Simulation summary

C22H18N4O2 in P-1
functional: DFT-HSE06
theoretical smallest direct gap: 2.46 eV
theoretical Eg (with SOC): 2.43 eV

Mn2CoSn in Imm2
functional: r2SCAN + spin-orbit coupling
m_orb(Co) for M ∥ a: 0.070 Bohr magnetons
Co orbital moment for magnetization along the b axis: 0.063 Bohr magnetons

C14H14ClN3O2 in P21
functional: DFT-HSE06
theoretical smallest direct gap: 3.77 eV
theoretical Eg (with SOC): 3.77 eV

SrPdAgGa2 in P4/nmm
functional: DFT-r2SCAN
maximum ρλ over the transport axes: 26.9 ×10⁻¹⁶ Ω m²

LaAu5Zn in I-4m2
functional: DFT-r2SCAN
CIELAB lightness: 82
CIE a*: 1
yellowness (b*): 10
CIELAB chroma C*: 10

Ti8Zn2C3N3 in P-3m1
functional: DFT-r2SCAN
Bader partial charge averaged over Ti sites: 1.64 e
Bader partial charge averaged over Zn sites: -0.91 e
Bader partial charge averaged over C sites: -1.90 e
Bader partial charge averaged over N sites: -1.86 e

NdPuSbI2 in P3m1
functional: r2SCAN+rVV10
remark: 4f levels left out
theoretical Eg (with SOC): 0.00 eV

Ca2Rh4ZnSn3 in P-4m2
functional: DFT-r2SCAN
electric field gradient Vzz at Ca: 0.48 ×10²¹ V/m²
asymmetry parameter η of the Ca EFG tensor: 0.47
Ca quadrupolar coupling constant CQ (absolute value): 0.474 MHz
highest ν_NQR(Ca): 0.099 MHz
electric field gradient Vzz at Zn: 1.64 ×10²¹ V/m²
asymmetry parameter η of the Zn EFG tensor: 0.00

BaMnO2At in Cmcm
functional: r2SCAN+U+rVV10
number of electrons in occupied 6p states per At atom: 5.7
normalized first moment of the occupied At 6p projected density of states about the VBM: -1.24 eV

Ba6Te3SeS2 in C2/m
functional: r2SCAN+rVV10
Pugh's ductility index (B/G): 1.74
longitudinal sound velocity: 3.69 km/s
sound velocity vT (shear mode): 2.10 km/s
mean acoustic wave velocity: 2.33 km/s
θD: 206 K
minimum phonon thermal conductivity: 0.39 W/mK

YSc2Pd9 in P4/mmm
functional: DFT-r2SCAN
theoretical energy gap: 0.00 eV

ScTaB3 in Cmcm
functional: DFT-r2SCAN
formation energy per atom: -0.89 eV atom⁻¹

Sc5Ir4Au in P4/mmm
functional: DFT-r2SCAN
imaginary dielectric function ε2 (interband only) at 0.5 eV: 50
imaginary dielectric function ε2 (interband only) at 0.75 eV: 70
imaginary dielectric function ε2 (interband only) at 1 eV: 63
imaginary dielectric function ε2 (interband only) at 1.25 eV: 39
imaginary dielectric function ε2 (interband only) at 1.5 eV: 23
imaginary dielectric function ε2 (interband only) at 2 eV: 10

ZrAlSb2 in Amm2
functional: DFT-r2SCAN
450 nm reflectance: 51 %
550 nm reflectance: 49 %
633 nm reflectance: 48 %
650 nm reflectance: 48 %

Pd5Si in Cmcm
functional: DFT-r2SCAN
maximum ρλ over the transport axes: 15.6 ×10⁻¹⁶ Ω m²

PdTi3Te6 in R-3
functional: DFT-r2SCAN
mean interband ε″ (800–2500 nm): 24

C10H8N2O4S in P-1
functional: r2SCAN+rVV10
number of electrons in occupied 2p states per N atom: 2.7
normalized first moment of the occupied N 2p projected density of states about the VBM: -6.81 eV
number of electrons in occupied 3p states per S atom: 3.7
normalized first moment of the occupied S 3p projected density of states about the VBM: -3.33 eV

PuFeZn2H8 in P-3m1
functional: DFT-HSE06
theoretical energy gap: 0.00 eV

Ba3AsN in C2/m
functional: DFT-HSE06
theoretical smallest direct gap: 1.58 eV
theoretical Eg (with SOC): 1.55 eV

Er5Sb3 in P63/mcm
functional: r2SCAN+rVV10
maximum ρλ over the transport axes: 31.9 ×10⁻¹⁶ Ω m²
spin polarization of the current: 11 %

CuSeO3·2H2O in P2_12_12_1
functional: DFT-r2SCAN
elastic tensor component C44: 17.5 GPa
elastic tensor component C55: 22.5 GPa
elastic tensor component C66: 32.8 GPa

Ti4Ir3 in P-1
functional: DFT-r2SCAN
orbital-resolved DOS at EF for Ti 3d (eV⁻¹ per Ti atom): 0.66
orbital-resolved DOS at EF for Ir 5d (eV⁻¹ per Ir atom): 0.22

La3Pt8Cu in R3m
functional: DFT-r2SCAN
450 nm reflectance: 51 %
550 nm reflectance: 54 %
633 nm reflectance: 51 %
650 nm reflectance: 51 %

Rh2Al3 in I4/mmm
functional: DFT-r2SCAN
remark: elastically unstable
calculated density: 6.95 g/cm³